[DFT (r2SCAN)] GaZr4C2 [Cmcm]: plasma energy = 3.4 eV, root mean square Fermi speed = 0.40 ×10⁶ m/s, states of both spins at Fermi level = 0.45 per eV per atom, electron phonon coupling lambda = 0.37, transport electron phonon coupling = 0.42, phonon energy below which half of the transport coupling lies = 22 meV
[DFT (r2SCAN)] Al3AuY [I4mm]: plasma energy (a) = 4.6 eV, plasma energy (c) = 3.6 eV
[DFT (r2SCAN)] B2 ZnSc: plasma energy = 4.7 eV, root mean square Fermi speed = 0.47 ×10⁶ m/s, states of both spins at Fermi level = 0.73 per eV per atom, electron phonon coupling lambda = 0.32, transport electron phonon coupling = 0.42, phonon energy below which half of the transport coupling lies = 15 meV
[DFT (r2SCAN)] SrCu2Sn2 [C2/m]: plasma energy = 4.9 eV, root mean square Fermi speed = 0.75 ×10⁶ m/s, states of both spins at Fermi level = 0.37 per eV per atom, electron phonon coupling lambda = 0.40, transport electron phonon coupling = 0.40, phonon energy below which half of the transport coupling lies = 10 meV
[DFT (r2SCAN)] ZrNb3C4 [R-3m]: plasma energy = 5.6 eV, root mean square Fermi speed = 0.65 ×10⁶ m/s, states of both spins at Fermi level = 0.33 per eV per atom, electron phonon coupling lambda = 0.90, transport electron phonon coupling = 1.10, phonon energy below which half of the transport coupling lies = 20 meV
[DFT (PBEsol)] Co5Pt4 [I4/mmm]: plasma energy (carriers by spin, majority) = 4.8 eV, states at Fermi level (carriers by spin, majority) = 0.26 per eV per atom, electron phonon coupling lambda (carriers by spin, majority) = 0.15, transport electron phonon coupling (carriers by spin, majority) = 0.14, plasma energy (carriers by spin, minority) = 2.8 eV, states at Fermi level (carriers by spin, minority) = 0.97 per eV per atom
[DFT (r2SCAN)] Al2Co2Ge [P-3m1]: plasma energy (a) = 5.3 eV, plasma energy (c) = 3.8 eV
[DFT (r2SCAN)] Cu4Dy3Ge4 [Immm]: plasma energy = 3.2 eV, root mean square Fermi speed = 0.63 ×10⁶ m/s, states of both spins at Fermi level = 0.18 per eV per atom, electron phonon coupling lambda = 0.18, transport electron phonon coupling = 0.18, phonon energy below which half of the transport coupling lies = 14 meV
[DFT (r2SCAN)] LuB2C2 [P4/mbm]: plasma energy = 5.3 eV, root mean square Fermi speed = 0.81 ×10⁶ m/s, states of both spins at Fermi level = 0.16 per eV per atom, electron phonon coupling lambda = 0.57, transport electron phonon coupling = 0.60, phonon energy below which half of the transport coupling lies = 35 meV
[DFT (r2SCAN)] Zr5CN4 [R-3m]: plasma energy = 7.1 eV, root mean square Fermi speed = 0.90 ×10⁶ m/s, coupling weighted logarithmic mean phonon energy = 31 meV, coupling weighted root mean square phonon energy = 40 meV, lambda times mean square phonon energy = 1200 meV², phonon energy below which half of lambda lies = 26 meV
[PBEsol with spin–orbit coupling] IrRuMg4Ge2 [P-6m2]: plasma energy = 4.7 eV, root mean square Fermi speed = 0.50 ×10⁶ m/s, states of both spins at Fermi level = 0.59 per eV per atom, electron phonon coupling lambda = 0.55, transport electron phonon coupling = 0.66, phonon energy below which half of the transport coupling lies = 10 meV
[DFT (r2SCAN)] In2Ba [Imma]: plasma energy = 2.2 eV, root mean square Fermi speed = 0.55 ×10⁶ m/s, states of both spins at Fermi level = 0.20 per eV per atom, electron phonon coupling lambda = 0.18, transport electron phonon coupling = 0.18, phonon energy below which half of the transport coupling lies = 9.4 meV
[DFT (r2SCAN)] Ga2CaSrSi2 [P63/mmc]: plasma energy = 3.1 eV, root mean square Fermi speed = 0.45 ×10⁶ m/s, coupling weighted logarithmic mean phonon energy = 10 meV, coupling weighted root mean square phonon energy = 15 meV, lambda times mean square phonon energy = 240 meV², phonon energy below which half of lambda lies = 8.4 meV
[DFT (r2SCAN)] InPdTm [P-62m]: plasma energy = 4.0 eV, root mean square Fermi speed = 0.41 ×10⁶ m/s, states of both spins at Fermi level = 0.74 per eV per atom, electron phonon coupling lambda = 0.62, transport electron phonon coupling = 0.64, phonon energy below which half of the transport coupling lies = 9.9 meV
[PBEsol with spin–orbit coupling] La4CaTe5 [I4/mmm]: plasma energy = 4.0 eV, root mean square Fermi speed = 0.56 ×10⁶ m/s, coupling weighted logarithmic mean phonon energy = 9.4 meV, coupling weighted root mean square phonon energy = 11 meV, lambda times mean square phonon energy = 47 meV², phonon energy below which half of lambda lies = 9.7 meV
[PBEsol with spin–orbit coupling] Sc4SbS2 [Cmcm]: plasma energy (a) = 2.4 eV, plasma energy (b) = 1.8 eV, plasma energy (c) = 1.9 eV
[DFT (r2SCAN)] Ga2Ni [I4/mmm]: plasma energy (a) = 7.2 eV, plasma energy (c) = 5.8 eV
[DFT (r2SCAN)] Nb3S4 [P63/m]: plasma energy = 1.7 eV, root mean square Fermi speed = 0.19 ×10⁶ m/s, states of both spins at Fermi level = 0.61 per eV per atom, electron phonon coupling lambda = 0.79, transport electron phonon coupling = 1.18, phonon energy below which half of the transport coupling lies = 16 meV
[DFT (r2SCAN)] AlPt5P [P4/mmm]: plasma energy (a) = 2.8 eV, plasma energy (c) = 3.5 eV
[DFT (r2SCAN)] half-Heusler MgAuSn [F-43m]: plasma energy = 6.8 eV, root mean square Fermi speed = 1.09 ×10⁶ m/s, states of both spins at Fermi level = 0.33 per eV per atom, electron phonon coupling lambda = 0.31, transport electron phonon coupling = 0.29, phonon energy below which half of the transport coupling lies = 15 meV
[PBEsol with spin–orbit coupling] SnPtY [P-62m]: plasma energy = 2.8 eV, root mean square Fermi speed = 0.45 ×10⁶ m/s, states of both spins at Fermi level = 0.31 per eV per atom, electron phonon coupling lambda = 0.20, transport electron phonon coupling = 0.24, phonon energy below which half of the transport coupling lies = 10 meV
[PBEsol with spin–orbit coupling] W5Nb [Cmmm]: plasma energy = 6.7 eV, root mean square Fermi speed = 0.83 ×10⁶ m/s, coupling weighted logarithmic mean phonon energy = 20 meV, coupling weighted root mean square phonon energy = 22 meV, lambda times mean square phonon energy = 96 meV², phonon energy below which half of lambda lies = 20 meV
[PBEsol with spin–orbit coupling] B2 GaIr: plasma energy = 4.7 eV, root mean square Fermi speed = 0.69 ×10⁶ m/s, coupling weighted logarithmic mean phonon energy = 8.5 meV, coupling weighted root mean square phonon energy = 12 meV, lambda times mean square phonon energy = 34 meV², phonon energy below which half of lambda lies = 10 meV
[PBEsol with spin–orbit coupling] MoWV [I4mm]: plasma energy = 6.8 eV, root mean square Fermi speed = 0.79 ×10⁶ m/s, states of both spins at Fermi level = 0.41 per eV per atom, electron phonon coupling lambda = 0.18, transport electron phonon coupling = 0.18, phonon energy below which half of the transport coupling lies = 27 meV
[DFT (r2SCAN)] NiSi2P3 [Imm2]: plasma energy = 2.6 eV, root mean square Fermi speed = 0.47 ×10⁶ m/s, coupling weighted logarithmic mean phonon energy = 19 meV, coupling weighted root mean square phonon energy = 30 meV, lambda times mean square phonon energy = 170 meV², phonon energy below which half of lambda lies = 15 meV
[DFT (r2SCAN)] InPtY [P-62m]: plasma energy = 4.0 eV, root mean square Fermi speed = 0.38 ×10⁶ m/s, states of both spins at Fermi level = 0.89 per eV per atom, electron phonon coupling lambda = 0.66, transport electron phonon coupling = 0.62, phonon energy below which half of the transport coupling lies = 13 meV
[DFT (r2SCAN)] Sn2Zr3ScC2 [P3m1]: plasma energy = 4.2 eV, root mean square Fermi speed = 0.58 ×10⁶ m/s, coupling weighted logarithmic mean phonon energy = 20 meV, coupling weighted root mean square phonon energy = 31 meV, lambda times mean square phonon energy = 340 meV², phonon energy below which half of lambda lies = 21 meV
[DFT (r2SCAN)] Sn3Ba [P63/mmc]: plasma energy = 5.2 eV, root mean square Fermi speed = 0.94 ×10⁶ m/s, states of both spins at Fermi level = 0.38 per eV per atom, electron phonon coupling lambda = 0.77, transport electron phonon coupling = 1.02, phonon energy below which half of the transport coupling lies = 7.1 meV
[DFT (r2SCAN)] Ba3Ga2Al3 [P63/mmc]: plasma energy = 2.7 eV, root mean square Fermi speed = 0.40 ×10⁶ m/s, coupling weighted logarithmic mean phonon energy = 12 meV, coupling weighted root mean square phonon energy = 16 meV, lambda times mean square phonon energy = 160 meV², phonon energy below which half of lambda lies = 12 meV
[DFT (r2SCAN)] Re3N [P-6m2]: plasma energy (a) = 5.7 eV, plasma energy (c) = 7.2 eV
[PBEsol with spin–orbit coupling] Ir2Hf2La [I4/mmm]: plasma energy = 3.4 eV, root mean square Fermi speed = 0.33 ×10⁶ m/s, states of both spins at Fermi level = 0.91 per eV per atom, electron phonon coupling lambda = 0.50, transport electron phonon coupling = 0.49, phonon energy below which half of the transport coupling lies = 9.6 meV
[DFT (r2SCAN)] pentacopper silicide [P-62m]: plasma energy = 7.2 eV, root mean square Fermi speed = 0.86 ×10⁶ m/s, states of both spins at Fermi level = 0.31 per eV per atom, electron phonon coupling lambda = 0.33, transport electron phonon coupling = 0.32, phonon energy below which half of the transport coupling lies = 17 meV